intermetallic Hf₂CoCuSn₂ (No. 156) by r²SCAN → plasma frequency 1.03 eV, root mean square (RMS) electron velocity on the Fermi surface 2.52 ×10⁵ m/s, bulk resistivity × electron mean free path 162 ×10⁻¹⁶ Ω m², lowest Drude plasma frequency 0.62 eV, Drude plasma energy (maximum over directions) 1.18 eV, ρλ product along the best axis 135 ×10⁻¹⁶ Ω m²
Mg3Rh2Al7 (C2/c) by r²SCAN → plasma frequency 3.39 eV, root mean square (RMS) electron velocity on the Fermi surface 5.12 ×10⁵ m/s, bulk resistivity × electron mean free path 23.5 ×10⁻¹⁶ Ω m², lowest Drude plasma frequency 2.90 eV, Drude plasma energy (maximum over directions) 3.85 eV, ρλ product along the best axis 19.9 ×10⁻¹⁶ Ω m²
intermetallic Ti₃Ta₃Pt₂ (No. 155) by r²SCAN → plasma frequency 3.48 eV, root mean square (RMS) electron velocity on the Fermi surface 3.85 ×10⁵ m/s, bulk resistivity × electron mean free path 16.9 ×10⁻¹⁶ Ω m², lowest Drude plasma frequency 3.47 eV, Drude plasma energy (maximum over directions) 3.48 eV, ρλ product along the best axis 16.8 ×10⁻¹⁶ Ω m²
intermetallic SrMgAg (No. 189) by r²SCAN → plasma frequency 3.98 eV, root mean square (RMS) electron velocity on the Fermi surface 5.17 ×10⁵ m/s, bulk resistivity × electron mean free path 18.0 ×10⁻¹⁶ Ω m², lowest Drude plasma frequency 3.69 eV, Drude plasma energy (maximum over directions) 4.52 eV, ρλ product along the best axis 14.9 ×10⁻¹⁶ Ω m²
LaRh2Bi (R-3m) by r²SCAN → plasma frequency 4.95 eV, root mean square (RMS) electron velocity on the Fermi surface 5.54 ×10⁵ m/s, bulk resistivity × electron mean free path 11.7 ×10⁻¹⁶ Ω m², lowest Drude plasma frequency 3.01 eV, Drude plasma energy (maximum over directions) 5.67 eV, ρλ product along the best axis 8.89 ×10⁻¹⁶ Ω m²
intermetallic Y₂NiRhGa₄ (No. 38) by r²SCAN → plasma frequency 3.93 eV, root mean square (RMS) electron velocity on the Fermi surface 4.54 ×10⁵ m/s, bulk resistivity × electron mean free path 15.7 ×10⁻¹⁶ Ω m², lowest Drude plasma frequency 2.93 eV, Drude plasma energy (maximum over directions) 4.87 eV, ρλ product along the best axis 10.5 ×10⁻¹⁶ Ω m²
nickel tin selenide Ni₃SnSe₄ (No. 5) by r²SCAN → plasma frequency 0.72 eV, root mean square (RMS) electron velocity on the Fermi surface 1.28 ×10⁵ m/s, bulk resistivity × electron mean free path 131 ×10⁻¹⁶ Ω m², lowest Drude plasma frequency 0.66 eV, Drude plasma energy (maximum over directions) 0.79 eV, ρλ product along the best axis 113 ×10⁻¹⁶ Ω m²
intermetallic NiGaAl₄ (No. 141) by r²SCAN → plasma frequency 5.68 eV, root mean square (RMS) electron velocity on the Fermi surface 9.33 ×10⁵ m/s, bulk resistivity × electron mean free path 15.8 ×10⁻¹⁶ Ω m², lowest Drude plasma frequency 5.64 eV, Drude plasma energy (maximum over directions) 5.75 eV, ρλ product along the best axis 15.6 ×10⁻¹⁶ Ω m²
BaMg2Ge2 (P4/nmm) by r²SCAN → plasma frequency 4.36 eV, root mean square (RMS) electron velocity on the Fermi surface 8.97 ×10⁵ m/s, bulk resistivity × electron mean free path 26.8 ×10⁻¹⁶ Ω m², lowest Drude plasma frequency 0.61 eV, Drude plasma energy (maximum over directions) 5.32 eV, ρλ product along the best axis 18.1 ×10⁻¹⁶ Ω m²
lanthanum palladium indium antimonide La₂Pd₄InSb₃ (No. 115) by r²SCAN → plasma frequency 3.97 eV, root mean square (RMS) electron velocity on the Fermi surface 5.96 ×10⁵ m/s, bulk resistivity × electron mean free path 19.6 ×10⁻¹⁶ Ω m², lowest Drude plasma frequency 3.31 eV, Drude plasma energy (maximum over directions) 4.27 eV, ρλ product along the best axis 17.0 ×10⁻¹⁶ Ω m²
rhodium platinum germanide RhPt₆Ge (No. 69) by r²SCAN → plasma frequency 4.16 eV, root mean square (RMS) electron velocity on the Fermi surface 3.06 ×10⁵ m/s, bulk resistivity × electron mean free path 9.94 ×10⁻¹⁶ Ω m², lowest Drude plasma frequency 3.46 eV, Drude plasma energy (maximum over directions) 5.05 eV, ρλ product along the best axis 7.10 ×10⁻¹⁶ Ω m²
intermetallic Ba₂Ca (No. 166) by r²SCAN → plasma frequency 1.30 eV, root mean square (RMS) electron velocity on the Fermi surface 2.47 ×10⁵ m/s, bulk resistivity × electron mean free path 77.1 ×10⁻¹⁶ Ω m², lowest Drude plasma frequency 1.09 eV, Drude plasma energy (maximum over directions) 1.39 eV, ρλ product along the best axis 65.4 ×10⁻¹⁶ Ω m²